| Compound | Space group | Case | Method | Remark | Work function [eV] |
|---|---|---|---|---|---|
| LaCu2GaSn | P4/nmm, tetragonal | (100) surface plane, 10.9 Å thick | DFT-HSE06 | doubtful: the cells may differ in a second way, such as a distortion that only some of them made, so their differences needn't come from the stated change | 3.97 |
| Y3Au2Ge4 | C2/m, monoclinic | (001) surface plane, 16.0 Å thick | DFT-r2SCAN | - | 4.16 |
| InGa4Al | C2/m, monoclinic | (100) surface plane, 6.8 Å thick | DFT-r2SCAN | - | 3.88 |
| Mg4Ag3Sn | R-3m | (11-20) surface, 11.8 Å film | r²SCAN+D3(BJ)-ATM+SOC | - | 3.98 |
| MnNi2 | I41/amd | (001) surface, 16.2 Å film | DFT-r2SCAN | - | 4.61 |
| ScAuIn | P-6m2, hexagonal | (11-20) surface plane, 4.7 Å thick | r²SCAN+SOC | - | 4.13 |
| Ru5AuGa6 | Immm, orthorhombic | (001) surface plane, 12.7 Å thick | DFT-PBEsol | - | 4.88 |
| TiAu | - | slab cut parallel to the (100) plane, thickness ~14 Å, Pt replacing the outermost Au atoms | SOGGA | - | 4.32 |
| VRh2 | Pnma, orthorhombic | (100) surface plane, 10.3 Å thick | DFT-HSE06 | - | 4.36 |
| MgY3Pd2CuAl2 | Amm2, orthorhombic | (010) surface plane, 6.2 Å thick | vdW-DF-C09 | - | 2.58 |
| V4W3Mn | P4/mmm | (110) surface, 8.5 Å film | r²SCAN+rVV10 | - | 4.91 |
| PdAu2 | R-3m, rhombohedral | (11-20) surface plane, 7.1 Å thick | DFT (LDA) | - | 5.28 |
| Y2ScCu3 | P4/mmm, tetragonal | (101) surface plane, 12.7 Å thick | HISS | - | 3.30 |
| In3Ga2Sn2 | C2/m, monoclinic | (100) surface plane, 10.2 Å thick | PBEsol+D3(BJ) | - | 4.00 |
| HfZrAg | P4/nmm, tetragonal | (100) surface plane, 6.2 Å thick | HSE12 | - | 3.36 |
| MgNi2Si2 | - | slab cut parallel to the (100) plane, ca. 11 Å thick, in the ordered crystal's own setting | mBEEF | - | 4.76 |